First-principles data

Q: What does DFT-r2SCAN give for rhombohedral Sn<sub>4</sub>S<sub>7</sub>O (space group R3, #146) (remark: doubtful: the cell and its end members may not have kept one structure)?
A: The energy of mixing from SnO2 and SnS2 in the Pa-3 structure is 96.81 meV/atom.